First-principles data

formula & space group & case & observed & theory & result \\
\hline
HfTiN2 & C2/m & R-3m order & - & DFT (r2SCAN) & lattice parameter a 10.23 Å; b 3.114 Å; lattice parameter c 8.787 Å; theoretical density 9.971 g/cm³; average nearest-neighbor distance ⟨d$_{NN}$⟩ 2.188 Å \\
NiSnO$_{2}$Cl$_{2}$ & - & 2D sheet & - & DFT-LDA & lattice parameter a 3.335 Å; b 3.965 Å; average nearest-neighbor distance ⟨d$_{NN}$⟩ 2.149 Å; height difference Δz between the highest and lowest atoms 5.147 Å; minimum distance from O to its nearest neighbors 2.011 Å; maximum first-shell bond length around oxygen 2.204 Å \\
FeGeSi & Ima2 & FM & - & DFT (PBEsol) & lattice parameter a 4.795 Å; b 5.679 Å; lattice parameter c 5.671 Å; theoretical density 6.735 g/cm³; average nearest-neighbor distance ⟨d$_{NN}$⟩ 2.425 Å \\
PtNiGeSi & Pmn21 & - & - & DFT (PBEsol) & lattice parameter a 3.526 Å; b 5.445 Å; lattice parameter c 5.870 Å; theoretical density 10.45 g/cm³; average nearest-neighbor distance ⟨d$_{NN}$⟩ 2.365 Å \\
Pt$_{5}$NiSi$_{3}$ & Amm2 & - & - & DFT (PBEsol) & lattice parameter a 3.485 Å; b 11.26 Å; lattice parameter c 6.396 Å; theoretical density 14.79 g/cm³; average nearest-neighbor distance ⟨d$_{NN}$⟩ 2.390 Å \\
L10 NiFe & - & - & a = 2.533, c = 3.582 Å (tetrataenite, tetraauricupride type, primitive tetragonal cell, Z=1); NiFe (tetrataenite, P4/mmm): density 8.275 g/cm³ (calculated from cell) & DFT (PBE) & lattice parameter a 2.511 Å; lattice parameter c 3.583 Å; theoretical density 8.418 g/cm³; average nearest-neighbor distance ⟨d$_{NN}$⟩ 2.511 Å \\
orthorhombic platinum silicide & - & - & a = 5.93 Å (oP8, on the paper's own axes), density 12.4 g/cm³ (300 K) & DFT (PBEsol) & lattice parameter a 5.585 Å; b 3.607 Å; lattice parameter c 5.913 Å; theoretical density 12.44 g/cm³; average nearest-neighbor distance ⟨d$_{NN}$⟩ 2.421 Å; minimum distance from Si to its nearest neighbors 2.421 Å \\
CdZnSn4O10 & Amm2 & -1% biaxial strain in the (010) plane & - & DFT (r2SCAN) & lattice parameter a 10.44 Å; b 3.978 Å; lattice parameter c 10.43 Å; theoretical density 6.235 g/cm³; average nearest-neighbor distance ⟨d$_{NN}$⟩ 2.025 Å; minimum distance from Cd to its nearest neighbors 2.133 Å \\